DFT results

According to r2SCAN+rVV10, V_O point defect at the 180° DW on (010) in o-HfO2 (Pca2_1) (with the tetragonal pattern reversed and the polar layers in register, which is locally Pbca, at +1% biaxial strain across the polar axis, charge 0, defect at (0.25, 0.25, 0.25) of the non-polar parent's cell, 4-fold O site, one defect per 53 Å² of wall, wall moving with oxygen crossing the cation plane) (remark: not checked against measurements) has an activation energy for the domain wall to step through the defect (easier direction) of 0.898 eV, a domain-wall step barrier through the defect, harder direction of 0.898 eV, an overall activation energy for the domain wall to cross the defect, easier direction of 0.898 eV, an Ea for domain-wall motion past the defect (overall, hard direction) of 0.902 eV and a clean-wall barrier for an equal wall area of 0.860 eV.
At the r2SCAN+rVV10 on rescaled rev-vdW-DF2 geometries level, As in place of one Si atom 4.5 Å below the Si-terminated hexagonal MoSi2(10-11) surface (remark: the same calculation in rev-vdW-DF2 missed its lab check on pure metals) shows a formation energy of substitutional As at the Si site relative to AsH3(g) − 3/2 H2(g) and Si(s) of 0.29 eV.
According to rev-vdW-DF2//r2SCAN+rVV10, Rh(acac)3 on a hydroxylated α-Al2O3(0001) slab with 15.3 nm⁻² bridging OH (0.73 intact molecules per nm²) (remark: not checked against measurements) has an electronic adsorption energy ΔE_ads, exothermic negative of -0.73 eV.
At the optB88-vdW//r2SCAN+rVV10 level, the reaction [C5H4N]* + MoF6 → F* + [C5H4N]MoF5* at a full inhibitor layer of pyridine (bound by pyridine → C5H4N* + ½ H2; 4.7 per nm²) on bare W(110) (1.48 nm² cell) (remark: not checked against measurements) shows a reaction energy to the adsorbed products, relative to the separated reactants of -1.03 eV.